DFT results

When Mg on Hf's site near the interface of monoclinic HfO2(001) on amorphous SiO2 (1.2 Å into the monoclinic HfO2 from interface 2, at a site bonded to 7 O) is calculated with DFT-HSE06 (remark: one site in one model; this method missed its lab check), the thermodynamic transition level ε(-1/-2) referenced to the valence band maximum of monoclinic HfO₂ is 1.76 eV, the thermodynamic transition level (-1/-2) below the monoclinic HfO₂ CBM is 3.92 eV, the ε(-1/-2) − E_VBM, a-SiO₂ is 2.37 eV and the (-1/-2) charge transition level below the CBM of amorphous SiO₂ is 5.10 eV.